1. Cd substituting for Al at the Σ9 (221)[1-10] symmetric tilt grain boundary in fcc Al, one Cd atom per 0.48 nm² of boundary, pulled along its normal at 0 K with the lateral lattice held, 80-site bicrystal 5.6 Å across at its narrowest with boundaries 14 Å apart: r²SCAN average transverse stress at the stress maximum along the load axis, positive in tension 8.2 GPa, τ on the boundary plane at the highest normal stress 0.2 GPa